DFT results

r2SCAN+rVV10 gives a Pd substitutional on Cu (Pd_Cu) in delafossite copper aluminum oxide (R3̄m, #166) (1 out of 16) a net spin magnetisation per cell of 1 μB and a largest on-site spin moment of 0.327 μB.
DFT (PBEsol) predicts that Ge₂PSc₆Te₃ (C2/m, #12) has an elastic Debye temperature θ_D of 358.4 K.
SG4 gives a (112̄0)-oriented surface of ordered TaW₀.₅Mo₀.₅C₂ (P3m1, #156) (t_film = 4.4 Å) a calculated energy gap of 0.00 eV.
DFT (PBEsol) predicts that an In substitutional on Ga (In_Ga) in AlCa₅Ga₂ (Fmmm, #69) (1 out of 8) has a density of states N(E) averaged over approximately E_F ± 0.4 eV of 0.875 states/eV per atom.